Simulation summary

TiNbAl2 in I4/mmm, No. 139 by PBEsol → average volume per atom 16.0 A^3/atom